majindeite (Mg2Mo3O8), F_O, site 6c at 0.49 0.51 0.58, in the growth that favours it most by r2SCAN with HSE06 band edges (remark: further charges may be stable) → E_form at the VBM (q = +1) -0.91 eV